Simulation summary

* ZnInGaO4 [R3m], Sb on Zn's site, ordered model, charge +2, 1 unpaired electron: HSE06 (remark: its small supercell probably lowers the symmetry) Sb–O distance (5th nearest O atom) 2.29 Å, k_stretch(Sb–O) for the 5th nearest O -1.0 eV/Å²